Computed values

The (10-10) surface plane of hexagonal HoPd2Al3 (P6/mmm, #191) (slab: large) was studied in DFT (r2SCAN), where its adsorption energy of CO by r2SCAN equals -1.95 eV.
Ag2 P2 S6 Zn1 (C2/c) was studied in HSE06+D3, where its formation energy equals -0.39 eV per atom.
Within DFT (r2SCAN), S$_{\mathrm{i}}$ in Fe2P-type Pd$_{2}$Si (remark: with the framework broken) is found to have a binding energy of one added S atom of -1.27 eV.
the sodium zinc oxide Na$_{2}$ZnO$_{2}$ (P2$_{1}$/c) was studied in hybrid DFT (HSE06), where its computed least direct gap equals 2.75 eV.
Within DFT (r2SCAN), the lithium holmium phosphide Li$_{3}$HoP$_{2}$ (P-3m1) is found to have an electronic permittivity by r2SCAN of 10.02.
Within the study of a defect (r2SCAN, against HSE06's band edges), Cd$_{\mathrm{Al}}$ in ordered In$_{0.5}$Al$_{0.5}$N (Pmc2$_{1}$) is found to have a defect's formation energy in mid-gap, under the growth that favours it of 2.51 eV.
Within DFT (r2SCAN), the lanthanum tantalum nitride La$_{2}$TaN$_{3}$ (C2/c) is found to have a magnetic moment of 0.00 μB per atom.
The (11-24) surface of TiAuAl (P63/mmc) was studied in DFT (r2SCAN), where its surface energy equals 1.61 J/m².